First-principles data

amorphous SiO2 with 4.1 OH per nm², carrying the product of O-H* + Ru(dmpd)2 → O-Ru(dmpd)* + Hdmpd, reaction Ru(dmpd)* + H2 → RuH(dmpd)* + H* (with that H on an atom that held the fragment), 1.45 nm² cell by r2SCAN+rVV10 (remark: one patch of a glass that a learned potential made; the precursor's own reaction is doubtful; the slab has a lower form) → Bader charge of the reacting O atom at the transition state -1.46 e, Bader charge of the reacting Ru atom at the transition state 0.81 e